Computed values

compound  space group  system  functional  result
AlN  P63mc  ordered alloy with Ga on 1 of 8 Al sites, wurtzite structure, neutral Al7GaN8 cell of symmetry P3m1, in tension along [0001], other stresses relaxed  GGA-PBEsol  true stress at 15% elongation 39.8 GPa; true stress at 17.5% elongation 38.8 GPa
cubic GaAs  F$\bar{4}$3m, #216  constant hydrostatic P = −2 GPa, tension ∥ [100], other σ$_{ij}$ relaxed, σ and ε referenced to the state under P alone  r2SCAN meta-GGA  true stress at 15% elongation 12.8 GPa; true stress at 17.5% elongation 14.5 GPa; true stress at 20% elongation 15.9 GPa; true stress at 22.5% elongation 17.1 GPa; true stress at 25% elongation 17.9 GPa; true stress at 27.5% elongation 18.5 GPa